Calculated properties

## NH3-mediated Ti–O bond hydrolysis in Ti(OH)3–OTi(OH)3 (TiO2 cluster model) in water, extra explicit H2O: 3, etchant: 1 mol/L, reaction type: hydrolysis
B3LYP-D4/C-PCM results
remark: this method missed its lab check; the metal has fewer neighbors than in many solids, so may react far more easily than its film; the metal may hold too few waters; ωB97M-V's barriers on metals are below measured ones; forms with a further bridge, which can be much lower, were left out
free energy difference at 25 °C between the two points that fix the ωB97M-V barrier (upper minus lower): 49.1 kJ mol⁻¹

## reaction of the F⁻ anion with In(OH)2(H2O)–OIn(OH)2(H2O) (model compound for In2O3) that cleaves the In–O linkage in water, 3 additional explicit water molecules, 1 M etchant, pathway in which the metal first binds the incoming group
B3LYP-D4/C-PCM results
remark: this method missed its lab check; the metal has fewer neighbors than in many solids, so may react far more easily than its film; the metal may hold too few waters; ωB97M-V's barriers on metals are below measured ones; forms with a further bridge, which can be much lower, were left out
free energy difference at 25 °C between the two points that fix the ωB97M-V barrier (upper minus lower): 35.0 kJ mol⁻¹

## aqueous-phase scission of the niobium–oxygen bond in NbO(OH)2-ONbO(OH)2 (a molecular model for Nb2O5) by HF, 3 additional explicit water molecules, 1 M etchant, pathway in which the metal first binds the incoming group
B3LYP-D4/C-PCM results
remark: this method missed its lab check; a lower path may exist; the metal has fewer neighbors than in many solids, so may react far more easily than its film; the metal may hold too few waters; ωB97M-V's barriers on metals are below measured ones; forms with a further bridge, which can be much lower, were left out
free energy difference at 25 °C between the two points that fix the ωB97M-V barrier (upper minus lower): 84.9 kJ mol⁻¹

## Si–C scission (cluster: Si(OSiH3)2(OH)-CH3, model for: low-k OSG, etchant: HF, solvent: water), 3 extra explicit H2O, [etchant] = 1 M, associative pathway
B3LYP-D4/C-PCM results
remark: this method missed its lab check
free energy difference at 25 °C between the two points that fix the ωB97M-V barrier (upper minus lower): 189.5 kJ mol⁻¹

## aqueous oxidation of the Si-Si bond of SiH(OSiH3)2-SiH3 (a cluster model of silicon's native oxide) by HO2⁻, stepwise oxidation mechanism, 3 additional explicit waters, etchant concentration 1 mol/L
B3LYP-D4/C-PCM results
remark: this method missed its lab check
free energy difference at 25 °C between the two points that fix the ωB97M-V barrier (upper minus lower): 18.2 kJ mol⁻¹

## aqueous cleavage of the Si-O bond of Si(CH3)2-O in the ring Si(CH3)2O(SiH2O)2 (a cluster model of a low-k organosilicate) by HF, 3 extra explicit H2O, [etchant] = 1 M, associative pathway
B3LYP-D4/C-PCM results
remark: this method missed its lab check
free energy difference at 25 °C between the two points that fix the ωB97M-V barrier (upper minus lower): 97.3 kJ mol⁻¹

## aq. HO2⁻ oxidation of Ge(GeH3)(SiH3)(OH)-SiH3 (Ge-Si bond, cluster model for SiGe), stepwise oxidation mechanism, 3 additional explicit waters, etchant concentration 1 mol/L
B3LYP-D4/C-PCM results
remark: this method missed its lab check; ωB97M-V's barriers for Ge and SiGe are far above those from measured etch rates
free energy difference at 25 °C between the two points that fix the ωB97M-V barrier (upper minus lower): 33.9 kJ mol⁻¹

## Ge–O bond-breaking reaction GeF3-OSiH3 + F⁻ in water (SiGe oxide cluster model), 3 extra explicit H2O, [etchant] = 1 M, associative pathway
B3LYP-D4/C-PCM results
remark: this method missed its lab check
free energy difference at 25 °C between the two points that fix the ωB97M-V barrier (upper minus lower): 46.4 kJ mol⁻¹

## aqueous reaction between the OH⁻ anion and Si(CH2SiH3)2(OH)-CH2SiH3 (a cluster analogue of SiC or SiCO) that breaks the Si–C linkage, 3 extra explicit H2O, [etchant] = 1 M, associative pathway
B3LYP-D4/C-PCM results
remark: this method missed its lab check
free energy difference at 25 °C between the two points that fix the ωB97M-V barrier (upper minus lower): 144.7 kJ mol⁻¹

## aqueous-phase scission of the silicon–oxygen bond in Si(OH)3-OSiH3 (a molecular model for SiO2) by HF, 4 extra explicit H2O, [etchant] = 1 M, associative pathway
B3LYP-D4/C-PCM results
remark: this method missed its lab check
free energy difference at 25 °C between the two points that fix the ωB97M-V barrier (upper minus lower): 59.8 kJ mol⁻¹

## H2SO4-mediated Si–O bond hydrolysis in Si(OSiH3)F2–OSiH3 (SiO2 cluster model) in water, 3 additional explicit water molecules, 1 M preassociated etchant, associative pathway
B3LYP-D4/C-PCM results
remark: this method missed its lab check
free energy difference at 25 °C between the two points that fix the ωB97M-V barrier (upper minus lower): 61.2 kJ mol⁻¹

## reaction of the F⁻ anion with Sn(OH)3–OSn(OH)3 (model compound for SnO2) that cleaves the Sn–O linkage in water, 2 additional explicit water molecules, 1 M etchant, pathway in which the metal first binds the incoming group
B3LYP-D4/C-PCM results
remark: this method missed its lab check; the metal has fewer neighbors than in many solids, so may react far more easily than its film; the metal may hold too few waters; ωB97M-V's barriers on metals are below measured ones; forms with a further bridge, which can be much lower, were left out
free energy difference at 25 °C between the two points that fix the ωB97M-V barrier (upper minus lower): 44.5 kJ mol⁻¹

## the aqueous cleavage of the Ge-Ge bond of Ge(OH)2-Ge on an edge of a ten-atom cage cut from germanium and capped with H, as on a (100) face (a cluster model of germanium) by HF, 3 further explicit waters, etchant at 1 mol/L, associative path
B3LYP-D4/C-PCM results
remark: this method missed its lab check; ωB97M-V's barriers for Ge and SiGe are far above those from measured etch rates
free energy difference at 25 °C between the two points that fix the ωB97M-V barrier (upper minus lower): 128.7 kJ mol⁻¹

## reaction of the F⁻ anion with Si(OH)3–OSi(OH)3 (model compound for SiO2) that cleaves the Si–O linkage in water, no further explicit waters, etchant at 1 mol/L, associative path
B3LYP-D4/C-PCM results
remark: this method missed its lab check; with so few waters the separated reactants lie too high, so the etchant seems too reactive
free energy difference at 25 °C between the two points that fix the ωB97M-V barrier (upper minus lower): 57.5 kJ mol⁻¹

## oxidation of the Si-Si linkage in Si(OH)3-SiH3 (a molecular model of silicon) in aqueous media with H2O2 as the oxidant, 1 further explicit water, etchant at 1 mol/L, multistep oxidation
B3LYP-D4/C-PCM results
remark: this method missed its lab check
free energy difference at 25 °C between the two points that fix the ωB97M-V barrier (upper minus lower): 109.0 kJ mol⁻¹

## the aqueous cleavage of the Si-O bond of Si(CH3)2(CH2OC(O)(C(CH3)(=CH2)))-OCH2CH3 by OH⁻, 3 further explicit waters, etchant at 1 mol/L, associative path
B3LYP-D4/C-PCM results
remark: this method missed its lab check
free energy difference at 25 °C between the two points that fix the ωB97M-V barrier (upper minus lower): 72.5 kJ mol⁻¹

## the aqueous cleavage of the Si-N bond of SiH-NH at a corner of the cage Si4(NH)6, whose other corners bear H (a cluster model of silicon nitride) by H3PO4, 3 further explicit waters, etchant at 1 mol/L, direct path with no adduct
B3LYP-D4/C-PCM results
remark: this method missed its lab check; ωB97M-V's Si-N barriers are far below those from measured etch rates
free energy difference at 25 °C between the two points that fix the ωB97M-V barrier (upper minus lower): 19.8 kJ mol⁻¹

## reaction of H2F3⁻(aq) with the low-k SiOCH model cluster Si(CH3)3-OSiH3 that cleaves the Si–O bond, explicit solvation by 3 extra waters, 1 molar etchant, direct channel, not via an adduct
B3LYP-D4/C-PCM results
remark: this method missed its lab check
free energy difference at 25 °C between the two points that fix the ωB97M-V barrier (upper minus lower): 100.0 kJ mol⁻¹

## aqueous cleavage of the Ga-O bond of Ga(OH)2(H2O)-OIn(OH)2(H2O) (a cluster model of an oxide of In, Ga, Zn or Sn, such as IGZO or ITO) by H2O2 (keeping its O-O bond), 3 additional explicit water molecules, 1 M etchant, pathway in which the metal first binds the incoming group
B3LYP-D4/C-PCM results
remark: this method missed its lab check; the metal has fewer neighbors than in many solids, so may react far more easily than its film; the metal may hold too few waters; ωB97M-V's barriers on metals are below measured ones; forms with a further bridge, which can be much lower, were left out
free energy difference at 25 °C between the two points that fix the ωB97M-V barrier (upper minus lower): 43.2 kJ mol⁻¹

## Ge-Ge bond-breaking attack of OH⁻(aq) on the GeF3-GeH3 cluster model of germanium, 3 extra explicit H2O, [etchant] = 1 M, associative pathway
B3LYP-D4/C-PCM results
remark: this method missed its lab check; ωB97M-V's barriers for Ge and SiGe are far above those from measured etch rates
free energy difference at 25 °C between the two points that fix the ωB97M-V barrier (upper minus lower): 160.2 kJ mol⁻¹

## aqueous cleavage of the Ge-Ge bond of Ge(GeH3)(OH)2-GeH3 (a cluster model of germanium) by HF with HCl, 3 additional explicit water molecules, 1 M preassociated etchant, associative pathway
B3LYP-D4/C-PCM results
remark: this method missed its lab check; ωB97M-V's barriers for Ge and SiGe are far above those from measured etch rates
free energy difference at 25 °C between the two points that fix the ωB97M-V barrier (upper minus lower): 147.0 kJ mol⁻¹

## aqueous cleavage of the Si-N bond of Si(NH2)3-NHSiH3 (a cluster model of silicon nitride) by HO2⁻ (keeping its O-O bond), 3 extra explicit H2O, [etchant] = 1 M, associative pathway
B3LYP-D4/C-PCM results
remark: this method missed its lab check; ωB97M-V's Si-N barriers are far below those from measured etch rates
free energy difference at 25 °C between the two points that fix the ωB97M-V barrier (upper minus lower): 70.9 kJ mol⁻¹

## aqueous Ga-N scission with H2PO4⁻ as the etching species (Ga(OH)2(H2O)-NHGa(OH)2(H2O) cluster for GaN), 3 additional explicit water molecules, 1 M etchant, pathway in which the metal first binds the incoming group
B3LYP-D4/C-PCM results
remark: this method missed its lab check; the metal has fewer neighbors than in many solids, so may react far more easily than its film; the metal may hold too few waters; ωB97M-V's barriers on metals are below measured ones; forms with a further bridge, which can be much lower, were left out
free energy difference at 25 °C between the two points that fix the ωB97M-V barrier (upper minus lower): 63.7 kJ mol⁻¹

## the aqueous oxidation of the Si-Si bond of Si(OH)F-Si on an edge of a ten-atom cage cut from silicon and capped with H, as on a (100) face (a cluster model of silicon) by HO2⁻, 3 further explicit waters, etchant at 1 mol/L, multistep oxidation
B3LYP-D4/C-PCM results
remark: this method missed its lab check; rough, as its top isn't a saddle
free energy difference at 25 °C between the two points that fix the ωB97M-V barrier (upper minus lower): 41.8 kJ mol⁻¹

## silicon–chlorine bond scission in SiCl(OH)2-Cl on reaction with HF2⁻ under aqueous conditions, 3 extra explicit H2O, [etchant] = 1 M, associative pathway
B3LYP-D4/C-PCM results
remark: this method missed its lab check
free energy difference at 25 °C between the two points that fix the ωB97M-V barrier (upper minus lower): 40.5 kJ mol⁻¹

## the aqueous cleavage of the In-N bond of In(OH)2(H2O)-NH2 (a cluster model of InN) by HCl, 3 further explicit waters, etchant at 1 mol/L, its parts already together, a path on which the metal first binds the new group
B3LYP-D4/C-PCM results
remark: this method missed its lab check; the metal has fewer neighbors than in many solids, so may react far more easily than its film; the metal may hold too few waters; ωB97M-V's barriers on metals are below measured ones
free energy difference at 25 °C between the two points that fix the ωB97M-V barrier (upper minus lower): 47.7 kJ mol⁻¹

## aqueous cleavage of the Si-O bond of Si(OH)-O at a bridgehead of the cage Si(OSiH2O)3SiH (a cluster model of SiO2) by H3PO4, 3 extra explicit H2O, [etchant] = 1 M, associative pathway
B3LYP-D4/C-PCM results
remark: this method missed its lab check
free energy difference at 25 °C between the two points that fix the ωB97M-V barrier (upper minus lower): 67.4 kJ mol⁻¹

## the aqueous cleavage of the Si-O bond of Si(NH2)(OH)2-OSiH3 (a cluster model of silicon oxynitride) by HF2⁻, 3 further explicit waters, etchant at 1 mol/L, associative path
B3LYP-D4/C-PCM results
remark: this method missed its lab check; probably overstates the barrier, as another protonated group would leave first
free energy difference at 25 °C between the two points that fix the ωB97M-V barrier (upper minus lower): 71.3 kJ mol⁻¹

## aqueous-phase scission of the gallium–arsenic bond in Ga(OH)2(H2O)-AsH2 (a molecular model for GaAs) by H3PO4, 1 further explicit water, etchant at 1 mol/L, a path on which the metal first binds the new group
B3LYP-D4/C-PCM results
remark: this method missed its lab check; the metal has fewer neighbors than in many solids, so may react far more easily than its film; the metal may hold too few waters; ωB97M-V's barriers on metals are below measured ones
free energy difference at 25 °C between the two points that fix the ωB97M-V barrier (upper minus lower): 66.3 kJ mol⁻¹

## the aqueous oxidation of the Si-Si bond of SiH(OH)2-SiH3 (a cluster model of silicon) by HO2⁻, 3 further explicit waters, etchant at 1 mol/L, multistep oxidation
B3LYP-D4/C-PCM results
remark: this method missed its lab check
free energy difference at 25 °C between the two points that fix the ωB97M-V barrier (upper minus lower): 34.0 kJ mol⁻¹

## cleavage of the B–O bond in the [BF2(OH)-OH]⁻ anion by aqueous HF, extra explicit H2O: 3, etchant: 1 mol/L, mechanism: dissociative
B3LYP-D4/C-PCM results
remark: this method missed its lab check; rough, as its top isn't a saddle
free energy difference at 25 °C between the two points that fix the ωB97M-V barrier (upper minus lower): 57.8 kJ mol⁻¹

## rupture of the silicon–carbon bond of the low-k organosilicate model compound Si(CH3)3-CH3 by the F⁻ anion in an aqueous medium, explicit solvation by 3 extra waters, 1 molar etchant, direct channel, not via an adduct
B3LYP-D4/C-PCM results
remark: this method missed its lab check; B3LYP-D4 and ωB97M-V disagree, so the saddle may be misplaced
free energy difference at 25 °C between the two points that fix the ωB97M-V barrier (upper minus lower): 223.7 kJ mol⁻¹